Simulation summary

[DFT-r2SCAN] an O vacancy with added N near the interface of amorphous HfO2 on amorphous In2O3, 2.0 Å into the amorphous HfO2 from interface 1 (remark: one site in one model; a metastable level in HSE06; the defect moves or rebonds away from this site; includes a wider rearrangement of the stack; the same calculation in HSE06 missed its lab check): transition level above valence band of amorphous In2O3 (+3/+2) = 0.90 eV